BEEF-vdW on rev-vdW-DF2 geometries gives an ordered monolayer of the thiol C12H23F3S (R-SH → RS* + ½ H2, R = 12,12,12-trifluorododecyl) on bare Ag(111) surface (3.47 molecules per square nanometre, with 1 in the computational cell) (remark: not checked against measurements; without the metal adatoms that real thiolates bind) a reaction energy per molecule relative to the uncoated surface and gas-phase molecules (negative = favorable) of -1.21 eV.
r2SCAN+rVV10 on rev-vdW-DF2 geometries predicts that an ordered monolayer of the carboxylic acid C19H38O2 (R-COOH → RCOO* + H*, R = octadecyl, H* on a surface anion) on bare rutile SnO2(110) (3.11 molecules per nm², 2 per cell) (remark: not checked against measurements; sensitive to the slab's thickness) has a reaction energy per molecule relative to the uncoated surface and gas-phase molecules (negative = favorable) of -4.10 eV.
BEEF-vdW on rev-vdW-DF2 geometries gives an ordered monolayer of the thiol C6H5F9S (R-SH → RS* + H*, R = 1H,1H,2H,2H-perfluorohexyl, H* on a surface anion) on bare (10-10) surface of AlN (2.16 molecules per square nanometre, with 1 in the computational cell) (remark: not checked against measurements) a reaction energy per molecule relative to the uncoated surface and gas-phase molecules (negative = favorable) of -3.25 eV.
optB88-vdW on rev-vdW-DF2 geometries gives an ordered monolayer of the phosphonic acid C12H24F3O3P (R-PO(OH)2 → RPO3H* + ½ H2, R = 12,12,12-trifluorododecyl) on bare Ir(111) surface (4.49 molecules per square nanometre, with 2 in the computational cell) (remark: not checked against measurements; a thicker slab probably binds a little more strongly) a reaction energy per molecule relative to the uncoated surface and gas-phase molecules (negative = favorable) of -2.77 eV.
r2SCAN+rVV10 on rev-vdW-DF2 geometries gives an ordered monolayer of the sulfonic acid C10H5F17O3S (R-SO3H → RSO3* + ½ H2, R = 1H,1H,2H,2H-perfluorodecyl) on bare Co(0001) (3.17 molecules per nm², 1 per cell) (remark: not checked against measurements) a reaction energy per molecule relative to the uncoated surface and gas-phase molecules (negative = favorable) of -2.36 eV and a bare-substrate work function of 5.11 eV.
rev-vdW-DF2 gives an ordered monolayer of the carboxylic acid C9H18O2 (R-COOH → RCOO* + ½ H2, R = octyl) on bare Rh(111) (4.6 molecules per nm², 2 per cell) (remark: not checked against measurements) a reaction energy per molecule relative to the uncoated surface and gas-phase molecules (negative = favorable) of -1.44 eV, a grafting energy per unit area from the vapour onto the ungrafted surface (negative = favourable) of -6.6 eV/nm² and a bare-substrate work function of 5.46 eV.
BEEF-vdW on rev-vdW-DF2 geometries gives an ordered monolayer of the thiol C11H22S (R-SH → RS* + ½ H2, R = undec-10-enyl) on bare TiN(100) (3.2 molecules per nm², 2 per cell) (remark: not checked against measurements) a reaction energy per molecule relative to the uncoated surface and gas-phase molecules (negative = favorable) of -1.60 eV and a bare-substrate work function of 3.14 eV.
BEEF-vdW on rev-vdW-DF2 geometries predicts that an ordered monolayer of the amine C12H27N (R-NH2 → RNH2*, R = dodecyl) on bare wurtzite ZnO(10-10) (4.47 molecules per nm², 3 per cell) (remark: not checked against measurements) has a reaction energy per molecule relative to the uncoated surface and gas-phase molecules (negative = favorable) of -1.69 eV.
optB88-vdW on rev-vdW-DF2 geometries gives an ordered monolayer of the carboxylic acid C11H5F17O2 (R-COOH → RCOO* + ½ H2, R = 1H,1H,2H,2H-perfluorodecyl) on bare Ti(0001) surface (3.37 molecules per square nanometre, with 1 in the computational cell) (remark: not checked against measurements; r2SCAN+rVV10's magnetism here may be an artefact; a carboxylate has bent over, and binds through its carbon too; without spin, though the layer may be magnetic) a reaction energy per molecule relative to the uncoated surface and gas-phase molecules (negative = favorable) of -6.19 eV.
rev-vdW-DF2 gives an ordered monolayer of the phosphonic acid C10H6F17O3P (R-PO(OH)2 → RPO3H* + ½ H2, R = 1H,1H,2H,2H-perfluorodecyl) on clean Ta-terminated θ-TaN(0001) (3.84 molecules per square nanometre, with 2 in the computational cell) (remark: not checked against measurements; the uncoated surface has a lower, rebuilt form; a head's P has sunk onto the metal, so it's no plain phosphonate; a packing that reacted further is lower, so the layer may not last; a proton has passed between the heads, so the equation gives their average form) a reaction energy per molecule relative to the uncoated surface and gas-phase molecules (negative = favorable) of -4.03 eV and a grafting energy per unit area from the vapour onto the ungrafted surface (negative = favourable) of -15.5 eV/nm².
r2SCAN+rVV10 on rev-vdW-DF2 geometries predicts that an ordered monolayer of the phosphonic acid C11H23O3P (R-PO(OH)2 → RPO3H* + ½ H2, R = undec-10-enyl) on bare Cu(100) (5.26 molecules per nm², 2 per cell) (remark: not checked against measurements; a proton has passed between the heads, so the equation gives their average form) has a reaction energy per molecule relative to the uncoated surface and gas-phase molecules (negative = favorable) of -2.80 eV.
optB88-vdW on rev-vdW-DF2 geometries predicts that an ordered monolayer of the carboxylic acid C13H10O2 (R-COOH → RCOO* + ½ H2, R = biphenyl-4-yl) on bare Al(111) (4.84 molecules per nm², 2 per cell) (remark: not checked against measurements; a thicker slab binds a little more weakly) has a reaction energy per molecule relative to the uncoated surface and gas-phase molecules (negative = favorable) of -2.90 eV.
rev-vdW-DF2 gives an ordered monolayer of the alcohol C10H5F17O (R-OH → RO* + H*, R = 1H,1H,2H,2H-perfluorodecyl, H* on a surface anion) on bare (10-10) surface of GaN (2.43 molecules per square nanometre, with 2 in the computational cell) (remark: not checked against measurements) a reaction energy per molecule relative to the uncoated surface and gas-phase molecules (negative = favorable) of -3.05 eV and a grafting energy per unit area from the vapour onto the ungrafted surface (negative = favourable) of -7.4 eV/nm².
BEEF-vdW on rev-vdW-DF2 geometries predicts that an ordered monolayer of the alkene C6H12 (C-H* + R-CH=CH2 → C-CH2CH2R*, R = butyl) on H-capped diamond(111), each top C atom bonded to exactly one H (4.56 molecules per square nanometre, with 1 in the computational cell) (remark: not checked against measurements) has a reaction energy per molecule relative to the uncoated surface and gas-phase molecules (negative = favorable) of -0.27 eV.
optB88-vdW on rev-vdW-DF2 geometries gives an ordered monolayer of the thiol C4H10S (R-SH → RS* + ½ H2, R = butyl) on bare Ru(10-10) surface (3.49 molecules per square nanometre, with 2 in the computational cell) (remark: not checked against measurements) a reaction energy per molecule relative to the uncoated surface and gas-phase molecules (negative = favorable) of -2.65 eV.
optB88-vdW on rev-vdW-DF2 geometries predicts that an ordered monolayer of the phosphonic acid C6H2F5O3P (R-PO(OH)2 → RPO3H* + H*, R = pentafluorophenyl, H* on a surface anion) on bare monoclinic WO3(001) (3.69 molecules per nm², 2 per cell) (remark: not checked against measurements; protons moved, so the layer isn't quite the equation's product) has a reaction energy per molecule relative to the uncoated surface and gas-phase molecules (negative = favorable) of -2.54 eV.
optB88-vdW on rev-vdW-DF2 geometries predicts that an ordered monolayer of the sulfonic acid C12H26O3S (R-SO3H → RSO3* + H*, R = dodecyl, H* on a surface anion) on bare tetragonal SrTiO3(001), TiO2-ended (4.95 molecules per square nanometre, with 3 in the computational cell) (remark: not checked against measurements) has a reaction energy per molecule relative to the uncoated surface and gas-phase molecules (negative = favorable) of -3.53 eV.
r2SCAN+rVV10 on rev-vdW-DF2 geometries gives an ordered monolayer of the thiol C12H10S (R-SH → RS* + H*, R = biphenyl-4-yl, H* on a surface anion) on bare rutile TiO2(110) (2.61 molecules per nm², 1 per cell) (remark: not checked against measurements; sensitive to the slab's thickness) a reaction energy per molecule relative to the uncoated surface and gas-phase molecules (negative = favorable) of -1.62 eV.
rev-vdW-DF2 gives an ordered monolayer of the carboxylic acid C12H25NO2 (R-COOH → RCOO* + ½ H2, R = 11-aminoundecyl) on bare Mo(110) surface (4.09 molecules per square nanometre, with 2 in the computational cell) (remark: not checked against measurements; a carboxylate has bent over, and binds through its carbon too) a reaction energy per molecule relative to the uncoated surface and gas-phase molecules (negative = favorable) of -3.25 eV and a grafting energy per unit area from the vapour onto the ungrafted surface (negative = favourable) of -13.3 eV/nm².
BEEF-vdW on rev-vdW-DF2 geometries gives an ordered monolayer of the alkyne C10H18 (R-C≡CH → RCC* + ½ H2, R = octyl) on bare (110) surface of NiAl (4.33 molecules per square nanometre, with 1 in the computational cell) (remark: not checked against measurements) a reaction energy per molecule relative to the uncoated surface and gas-phase molecules (negative = favorable) of -1.37 eV and a bare-substrate work function of 4.93 eV.
optB88-vdW on rev-vdW-DF2 geometries predicts that an ordered monolayer of the thiol C6H6S (R-SH → RS* + H*, R = phenyl, H* on a surface anion) on bare (110) surface of RuO2 (3.4 molecules per square nanometre, with 2 in the computational cell) (remark: not checked against measurements; r2SCAN+rVV10's magnetism here may be an artefact; without spin, though the layer may be magnetic) has a reaction energy per molecule relative to the uncoated surface and gas-phase molecules (negative = favorable) of -2.42 eV.
r2SCAN+rVV10 on rev-vdW-DF2 geometries gives an ordered monolayer of the thiol C6H5F9S (R-SH → RS* + ½ H2, R = 1H,1H,2H,2H-perfluorohexyl) on bare Au(111) surface (2.75 molecules per square nanometre, with 1 in the computational cell) (remark: not checked against measurements; without the metal adatoms that real thiolates bind; without the herringbone reconstruction) a reaction energy per molecule relative to the uncoated surface and gas-phase molecules (negative = favorable) of -1.22 eV.
rev-vdW-DF2 gives an ordered monolayer of the thiol C6H6S (R-SH → RS* + ½ H2, R = phenyl) on bare WC(0001), ending in W (3.9 molecules per square nanometre, with 2 in the computational cell) (remark: not checked against measurements; a ring has leant over, and binds through its carbons) a reaction energy per molecule relative to the uncoated surface and gas-phase molecules (negative = favorable) of -3.00 eV and a grafting energy per unit area from the vapour onto the ungrafted surface (negative = favourable) of -11.7 eV/nm².
r2SCAN+rVV10 on rev-vdW-DF2 geometries predicts that an ordered monolayer of the phosphonic acid C6H7O3P (R-PO(OH)2 → RPO3H* + ½ H2, R = phenyl) on bare Ni(111) (4.81 molecules per nm², 2 per cell) (remark: not checked against measurements) has a reaction energy per molecule relative to the uncoated surface and gas-phase molecules (negative = favorable) of -2.16 eV and a bare-substrate work function of 5.00 eV.